[r²SCAN] tetragonal Sc5CBi2Sb [P4/mmm]: states at Fermi level with spin-orbit coupling = 0.67 per eV per atom
[r²SCAN] La2Ni3PdSi4 [P-4m2]: colour CIELAB (L*) = 73, colour CIELAB (a*) = -2, colour CIELAB (b*) = 3, colour CIELAB (C*) = 4
[HSE06] Mg30MnCrO32 [P4/mmm]: theoretical band gap = 2.72 eV
[r2SCAN+rVV10] triclinic C9H10O4 [P1]: gap slope with pressure = -135 meV/GPa, theoretical gap slope with log volume = 2.04 eV, theoretical least direct gap slope with log volume = 1.08 eV, hydrostatic bulk modulus = 15.1 GPa